ordered MgSnAs<sub>0.5</sub>P<sub>1.5</sub> (100) (C2, no. 5), outermost layer half a plane of P, subsurface MgSn by r2SCAN+rVV10 → surface energy 0.96 J/m²
Mg4Nb2O9 (P-3c1), interstitial O by r2SCAN with HSE06 band edges → unpaired electrons (charge +3) 1, unpaired electrons (charge +2) 0.00, unpaired electrons (charge +1) 1, unpaired electrons (charge 0) 0.00, unpaired electrons (charge -2) 0.00